First-principles data

disilicon dinitride oxide in Cmc2_1, orthorhombic, sinoite structure, axes c < b < a, in shear on (001) along [110], other stresses relaxed by r2SCAN meta-GGA -> bond distance r_Si–N (bond with the largest elongation, shear strain 17.5%) 1.749 Å, bond distance r_Si–N (bond with the largest elongation, shear strain 21%) 1.759 Å, bond distance r_Si–N (bond with the largest elongation, shear strain 24.5%) 1.769 Å, bond distance r_Si–N (bond with the largest elongation, shear strain 26.2%) 1.774 Å, bond distance r_Si–N (bond with the largest elongation, shear strain 28%) 1.780 Å, bond distance r_Si–N (bond with the largest elongation, shear strain 28.9%) 1.785 Å